{"formula": "hydroxylated m-ZrO2(001) slab with 7.5 bridge-bonded OH per nm² of surface", "case": "Zr atom (in C6H18N3Zr; bonded to 3 N, and to 3 O of the surface) of the adsorbed product of the step O-H* + Zr(NMe2)4 → O-Zr(NMe2)3* + HNMe2, coverage 0.93 × 10¹⁴ cm⁻²", "xc": "HSE06 ΔSCF on r2SCAN+rVV10 geometries", "remark": "its lab check passed, but had no case like this; its calibration, in a metal, may not carry over; the product may have lower forms; less sure for a transition metal in a compound", "binding energy Eb of the zirconium 3d5/2 level with respect to the vacuum level of the surface without adsorbates (calibrated to one measured line) [eV]": 185.65}